[r2SCAN on r2SCAN+rVV10 geometries] α-cristobalite SiO2(101) with 4.9 single silanols per nm², O atom (in C12H29HfO4; bonded to C and Hf; one of 3 alike) of reacted Hf(OiPr)4 (turned into C12H29HfO4 (with H from the slab, on O)), coverage 0.61 per nm² (remark: other products may be lower): atoms-in-molecules (AIM) charge on O in the ground state = -1.21 e, net Bader charge of the core-ionized oxygen atom, core-hole charge included = -0.70 e, Bader electron gain ΔN of the adsorbate in response to core ionization (overestimates the transferred charge) = 0.11, initial-state O 1s CLS range over like atoms (max − min) = 0.26 eV
[DD-r2SCAN] monoclinic hafnium oxide, Ba substituting for Hf, spin magnetic moments of 1 and 0 μB in charge states +1 and 0, respectively (remark: the host also self-traps holes; such values missed their lab check): vertical absorption energy for exciting a valence band electron to the defect at charge +1 = 2.64 eV
[r²SCAN] O_i near the a-SiO2/a-InGaZnO4 interface, 2.9 Å into the amorphous InGaZnO4 from interface 2, bonded to 2 O + 1 Zn at charge +2, bonded to 1 In + 1 Si + 2 Zn at charge -2, Fermi level at the VBM of amorphous InGaZnO4, against O2 molecules (remark: one site in one model; its depth differs with its charge; not checked against measurements): formation energy of the defect with charge q = +1 = 0.40 eV, formation energy of the defect with charge q = -1 = 1.82 eV
[optB88-vdW//rev-vdW-DF2] dissociation of adsorbed SiHF2 into SiF2* and H* on Si-terminated t-WSi2(112) (tetragonal) (remark: the same calculation in rev-vdW-DF2 missed its lab check): forward activation barrier from the adsorbed reactant = 0.68 eV